The band of the O-H stretch of weakly hydrogen-bonded OH bonded to Si (one mode per cell) at the reacting site after the step O-H* + SiH3(NiPr2) → O-SiH3* + HNiPr2 on a-SiO₂ with 4.1 surface OH sites per nm² (1.5 nm² cell) was studied in GGA-PBEsol (remark: such values missed their lab check in r2SCAN+rVV10; one small patch, and a learned potential made the glass; the product may have lower forms), where its harmonic frequency ω equals 3543 cm-1. The band of the rock of CH3 bonded to N (mixed with the antisymmetric N-C stretch of CH3 bonded to N; the lower in wavenumber of 2 such; 10 modes per cell) at the reacting site after the step N-H* + Hf(NMe2)4 → N-Hf(NMe2)3* + HNMe2 on β-Si3N4(0001) with 6.0 NH2 and 6.0 NH per nm² (1.5 nm² cell) was studied in rev-vdW-DF2 (remark: such values missed their lab check in r2SCAN+rVV10; the product may have lower forms), where its intensity-weighted average harmonic wavenumber equals 1090 cm-1. Within r2SCAN+rVV10, the band of the rock of CH3 bonded to Si (the 3rd highest in wavenumber of 3 such; one mode per cell) at the reacting site after the step N-H* + SiMe3(NMe2) → N-SiMe3* + HNMe2 on aminated monoclinic HfO₂(001) bearing 3.8 μ-NH₂ and 3.8 μ-OH per nm² (1.1 nm² cell) (remark: such values missed their lab check in r2SCAN+rVV10; the product may have lower forms) is found to have a harmonic frequency ω of 664 cm-1 and a harmonic wavenumber with deuterium substituted for hydrogen of 499 cm-1. Within r2SCAN+rVV10, the band of the antisymmetric B-H stretch of BH2 bonded to Si (one mode per cell) at the reacting site after the step BH3(g) → BH2* + H* (at two neighbouring top atoms (bare Si and bare Si)) on otherwise H-saturated Si(111) surface (1.2 nm² cell) (remark: the product may have lower forms) is found to have a harmonic frequency ω of 2647 cm-1, an anharmonic frequency (Morse estimate) of 2547 cm-1 and a harmonic wavenumber with deuterium substituted for hydrogen of 1979 cm-1. Within rev-vdW-DF2, the band of the bend of OH bonded to Ga and In (the lower in wavenumber of 2 such; one mode per cell) at the reacting site after the step O-H* + HfCl4 → O-HfCl3* + HCl on a-InGaZnO₄ with 6.9 surface OH sites per nm² (1.2 nm² cell) (remark: such values missed their lab check in r2SCAN+rVV10; one small patch, and a learned potential made the glass; the product may have lower forms) is found to have a harmonic frequency ω of 859 cm-1. Within PBEsol at r2SCAN's lattice, a complex of a N interstitial and an Al dopant on a Ga site in hexagonal GaN (charge 0, C1 symmetry, local vibrational mode: the highest of 6, mainly a stretch of N-N) is found to have a harmonic frequency ω of 1232 cm-1. The band of the C-C stretch of CH3 bonded to C (one mode per cell) at the reacting site before the step Et* → CH2=CH2* + H* (earlier: Et is adsorbed alone) on bare Mo(110) (1.1 nm² cell) was studied in GGA-PBEsol (remark: such values missed their lab check in r2SCAN+rVV10), where its harmonic frequency ω equals 972 cm-1. A loss peak (mostly the wag of CH2 bonded to C and three Ru) in the infrared difference spectrum (after less before, reacting groups only, field normal to the surface, 20 cm-1 line width) of the step Et* → CH2=CH2* + H* (earlier: Et is adsorbed alone) on clean (0001) surface of ruthenium (1.0 nm² cell) was studied in r2SCAN+rVV10 (remark: such values missed their lab check in r2SCAN+rVV10; the product may have lower forms), where its harmonic frequency ω equals 1374 cm-1.